Q: What does vdW-DF2 give for neutral antisite Y on the Sc sublattice (Y_Sc) in monoclinic YSc4 (C2/m, monoclinic) (simulation box of 30 atoms)?
A: The density of states within about 0.4 eV of the Fermi level is 1.841 states/eV per atom.

Task: estimate the HSE result for Ag-site In (In_Ag) (site 1 of 3) in monoclinic SrMg2Ag9 (C2/m, monoclinic) (substitution level 1/27).
Answer: density of states within about 0.4 eV of the Fermi level 0.305 states/eV per atom

Q: What does BLYP give for a neutral Ir vacancy in Mg4IrCu3 (P4/mmm) (32-atom cell)?
A: The density of states within about 0.4 eV of the Fermi level is 0.349 states/eV per atom.

Task: estimate the optB86b-vdW result for Ta6VMo5C2N6 (Cm) (far pair).
Answer: density of states within about 0.4 eV of the Fermi level 0.445 states/eV per atom

Q: What does r²SCAN give for Zn-site Ga (Ga_Zn) (14-fold site) in monoclinic LaPd4Zn8 (C2/m, monoclinic) (substitution level 1/16)?
A: The density of states within about 0.4 eV of the Fermi level is 0.423 states/eV per atom.

Q: What does TASK give for monoclinic La8RuIrPt2 (P2/m, monoclinic)?
A: The density of states within about 0.4 eV of the Fermi level is 0.820 states/eV per atom.

Q: What does r²SCAN give for monoclinic Mo7WN8 (C2/m, monoclinic)?
A: The density of states within about 0.4 eV of the Fermi level is 0.368 states/eV per atom and the energy of mixing from MoN and WN in the P63/mmc structure is 8.223 meV/atom.

Q: What does MGGAC give for a neutral vacant Zr site (Va_Zr) in hexagonal Zr3MnAl3Si2 (P-62m, hexagonal) (simulation box of 27 atoms)?
A: The density of states within about 0.4 eV of the Fermi level is 0.482 states/eV per atom, the spin polarisation near the Fermi level is -8.74 %, the net spin moment of the cell is 5.532 μB and the largest spin moment on one atom is 2.994 μB.

Q: What does r²SCAN give for monoclinic W2NiP3 (C2/m, monoclinic)?
A: The density of states within about 0.4 eV of the Fermi level is 0.417 states/eV per atom.

Q: What does r²SCAN give for Ni substituting for Co (next to 8 Co and 4 Pd) in Co5Pd3 (I4/mmm) (1 in 20)?
A: The density of states within about 0.4 eV of the Fermi level is 0.864 states/eV per atom, the spin polarisation near the Fermi level is -70.50 %, the net spin moment of the cell is 41.82 μB and the largest spin moment on one atom is 2.061 μB.

Q: What does PBEsol+SOC give for Ir-site Ag (Ag_Ir) in tetragonal Ir4Cu (I4/m, tetragonal) (Ag doping level: 25%)?
A: The density of states within about 0.4 eV of the Fermi level is 1.004 states/eV per atom.

Task: estimate the r²SCAN result for neutral F at an interstitial site (F_i) in trigonal BaOsFeO6 (P312, trigonal) (simulation box of 27 atoms) (remark: doubtful: the cells may be in different spin or electronic states, so their differences needn't come from the stated change).
Answer: density of states within about 0.4 eV of the Fermi level 0.207 states/eV per atom, spin polarisation near the Fermi level -51.78 % and net spin moment of the cell 3.002 μB

Q: What does HSE give for Pt-site Mn (Mn_Pt) in A15 Cr3Pt (substitution level 1/8) (remark: doubtful: the cells may differ in a second way, such as a distortion that only some of them made, so their differences needn't come from the stated change)?
A: The density of states within about 0.4 eV of the Fermi level is 0.800 states/eV per atom.

Task: estimate the HSE result for Zn-site Cu (Cu_Zn) in monoclinic Au3Ag2Zn2 (C2/m, monoclinic) (substitution level 1/8).
Answer: density of states within about 0.4 eV of the Fermi level 0.215 states/eV per atom

Task: estimate the r²SCAN+D3(BJ) result for Ta-site Nb (Nb_Ta) in trigonal ZrTaSe2Te2 (P-3m1, trigonal) (Nb doping level: 8.33%) (remark: doubtful: the cells may differ in a second way, such as a distortion that only some of them made, so their differences needn't come from the stated change).
Answer: density of states within about 0.4 eV of the Fermi level 0.372 states/eV per atom

Task: estimate the MS-B86bl result for Co substituting for Cu in MgHfCu4 (F-43m) (1 in 16).
Answer: density of states within about 0.4 eV of the Fermi level 0.480 states/eV per atom